{"formula": "TiMoN", "sg": "P4/mmm", "xc": "r2SCAN", "E_f [eV/atom]": -0.98}